Simulation summary

compound  case  theory  remark  result
regular Ga-O bond in the near-interface region of Al₂SiO₅ on the (0001) surface of GaN  0.1 Å into the amorphous Al2SiO5 from interface 1, the Ga face, (0001), of GaN against Al2SiO5, total charge 0, reaction: Ga-O + H2 → Ga-H + H-O  DFT-r2SCAN  one path at one site in one model; not checked against measurements  activation barrier in the forward direction 1.21 eV
near-interface Ge dangling-bond defect backed by one Ge and two Si at SiO₂ on relaxed Si₀.₅Ge₀.₅(001)  1.4 Å into the Si0.5Ge0.5 from interface 1, total charge 0, reaction: Ge• + H2O → Ge-OH + H  DFT-HSE06  one path at one site in one model; the released atom ends up bonded, not free; not checked against measurements  activation barrier in the forward direction 1.64 eV; E_a,rev 0.82 eV; energy of reaction (final minus initial state) 0.82 eV
Si dangling bond with two C back-bonds and one N back-bond near the nitridated SiO₂/4H-SiC(11-20) interface  0.6 Å into the 4H-SiC from interface 1, total charge 0, reaction: Si• + H2O → Si-OH + H  LC-ωPBE  one path at one site in one model; the bonds that change differ from those named; the reactants have a lower arrangement; not checked against measurements  activation barrier in the forward direction 1.04 eV; energy of reaction (final minus initial state) -0.28 eV
As_2O≡Ga• centre near the interface of Al₂O₃ on cation-terminated In₀.₅Ga₀.₅As(001)  0.5 Å into the In0.5Ga0.5As from interface 1, the upper cation-terminated (001) face of In0.5Ga0.5As against Al2O3, total charge 0, reaction: Ga• + HF → Ga-F + H  r²SCAN+rVV10  one path at one site in one model; the released atom ends up bonded, not free; an end point may not be fully relaxed; more than one step, with one saddle converged; the path dips below its start; the reactants have a lower arrangement; not checked against measurements  activation barrier in the forward direction 0.62 eV
Ge dangling bond with three Ge back-bonds in the near-interface region of Ge(001) covered by HfO₂  0.6 Å into the Ge from interface 1, the upper (001) face of Ge against HfO2, total charge 0, reaction: Ge• + H2O → Ge-OH + H  RPBE  one path at one site in one model; the released atom ends up bonded, not free; not checked against measurements  activation barrier in the forward direction 0.63 eV; E_a,rev 0.08 eV; energy of reaction (final minus initial state) 0.55 eV
intact Si-N bond near the interface of nitrided SiO₂ on Si(001)  1.5 Å into the amorphous SiO2 from interface 1, total charge 0, reaction: Si-N + NH3 → Si-NH2 + H-N  DFT-HSE06  one path at one site in one model; not checked against measurements  activation barrier in the forward direction 0.78 eV; E_a,rev 0.33 eV; energy of reaction (final minus initial state) 0.46 eV
O-vacancy defect near the interface between SiO₂ and GaN(1-100)  0.7 Å into the amorphous SiO2 from interface 1, total charge +2, reaction: H in the O vacancy + H on a nearby anion → the vacancy + H2  DFT-r2SCAN  one path at one site in one model; the H2 is bound to the site; not checked against measurements  activation barrier in the forward direction 0.47 eV; E_a,rev 0.69 eV; energy of reaction (final minus initial state) -0.22 eV
trivalent silicon defect bonded to two Si atoms and one O atom near the interface of La-doped HfO₂/SiO₂ on Si(001)  0.5 Å into the Si from interface 1, the upper (001) face of Si against SiO2, total charge 0, reaction: Si-H → bare Si + H in a nearby bond  RPBE  one path at one site in one model; the same calculation in HSE06 missed its lab check  activation barrier in the forward direction 2.71 eV; E_a,rev 0.57 eV; energy of reaction (final minus initial state) 2.15 eV
Si dangling bond with three Si back-bonds in the near-interface region of Si(001) covered by HfO₂  0.7 Å into the Si from interface 2, the lower (001) face of Si against HfO2, total charge 0, reaction: Si-H + NH3 → Si-NH2 + H2  DFT-HSE06  one path at one site in one model; an end point may not be fully relaxed; more than one step, with one saddle converged; not checked against measurements  activation barrier in the forward direction 1.14 eV
a Si dangling bond (backed by three N) near the interface of Si3N4 on the polar faces of Al0.25Ga0.75N  1.0 Å into the amorphous Si3N4 from interface 2, the N face, (000-1), of Al0.25Ga0.75N against Si3N4, total charge 0, reaction: Si-H + HF → Si-F + H2  DFT-r2SCAN  one path at one site in one model; not checked against measurements  activation barrier in the forward direction 1.88 eV; E_a,rev 1.75 eV; energy of reaction (final minus initial state) 0.13 eV
near-interface V_O, SiO₂ on Si-strained Si₀.₇₅Ge₀.₂₅(001)  0.9 Å into the Si0.75Ge0.25 from interface 1, total charge 0, reaction: Si-Si + H2O → Si-OH + H-Si  HISS  one path at one site in one model; the bonds that change differ from those named; the reactants have a lower arrangement; not checked against measurements  activation barrier in the forward direction 0.31 eV; energy of reaction (final minus initial state) -1.31 eV
O vacancy near the interface of orthorhombic HfO₂(100) on amorphous SiO₂  1.9 Å into the amorphous SiO2 from interface 1, total charge 0, reaction: Si-Si + H2 → Si-H + H-Si  DFT-HSE06  one path at one site in one model; may include a change elsewhere in the stack; not checked against measurements  activation barrier in the forward direction 2.41 eV
Si•(Si₂Ge) dangling bond near the HfO₂/SiO₂/Si₀.₇₅Ge₀.₂₅(001) interface with the Si₀.₇₅Ge₀.₂₅ held to the Si in-plane lattice  0.4 Å into the Si0.75Ge0.25 from interface 1, the upper (001) face of Si0.75Ge0.25 against SiO2, total charge 0, reaction: Si-H + HF → Si-F + H2  DFT-HSE06  one path at one site in one model; the molecule starts bonded to another atom; not checked against measurements  activation barrier in the forward direction 2.33 eV; energy of reaction (final minus initial state) -0.19 eV
regular Hf-O bond near the interface of orthorhombic Hf₀.₅Zr₀.₅O₂(100) on amorphous Al₂O₃  0.0 Å into the amorphous Al2O3 from interface 1, total charge 0, reaction: among the atoms of Hf-O + H2O, a step that breaks Al-O, Al-O, Al-O and O-H and forms Zr-O, Hf-O, Al-O, Al-O, Al-O and O-H  RPBE  one path at one site in one model; a more direct path may be much lower; not checked against measurements  activation barrier in the forward direction 1.34 eV; E_a,rev 0.97 eV
host Si-O bond close to the interface of an amorphous La₂O₃ film on amorphous SiO₂  2.7 Å into the amorphous SiO2 from interface 1, total charge 0, reaction: Si-O + NH3 → Si-NH2 + H-O  DFT-r2SCAN  one path at one site in one model; not checked against measurements  activation barrier in the forward direction 2.65 eV; E_a,rev 2.60 eV; energy of reaction (final minus initial state) 0.05 eV
an O vacancy near the interface of amorphous Al2O3 on ZnO(11-20)  3.8 Å into the ZnO from interface 1, total charge +2, reaction: H in the O vacancy + H on a nearby anion → the vacancy + H2  HISS  one path at one site in one model; not checked against measurements  activation barrier in the forward direction 2.22 eV; E_a,rev 0.62 eV; energy of reaction (final minus initial state) 1.61 eV
ordinary near-interface O atom in the a-SiO₂/β-Ga₂O₃(-201) system  1.4 Å into the amorphous SiO2 from interface 1, total charge +1, reaction: among the atoms of O-H, a step that breaks Ga-O and O-H and forms O-H  DFT-HSE06  one path at one site in one model; a more direct path may be much lower; not checked against measurements  activation barrier in the forward direction 0.65 eV
N vacancy near the interface of pseudomorphic Al₀.₂₅Ga₀.₇₅N on GaN(0001)  4.2 Å into the GaN from interface 1, the Ga face, (0001), of GaN against Al0.25Ga0.75N, total charge +1, reaction: the N vacancy + H2 → 2 H on its cations  DFT-HSE06  one path at one site in one model; not checked against measurements  activation barrier in the forward direction 0.18 eV; E_a,rev 1.92 eV; energy of reaction (final minus initial state) -1.74 eV
near-interface Ga dangling bond backed by three As, HfO₂ on GaAs(110)  1.0 Å into the GaAs from interface 1, the upper (110) face of GaAs against HfO2, total charge +1, reaction: Ga-H + H in a bond of the channel → bare Ga + H2  DFT-HSE06  one path at one site in one model; the bonds that change differ from those named; not checked against measurements  activation barrier in the forward direction 0.56 eV; E_a,rev 0.78 eV; energy of reaction (final minus initial state) -0.22 eV